crystal & space group & functional & direction-averaged hole mass m_h (harmonic mean) [m_e] \\
\hline
rhombohedral Mg2Cd3S4Se & R3m & PBEsol & 0.451 \\
trigonal Mg6S3Se2Te & P3m1 & PBEsol & 0.474 \\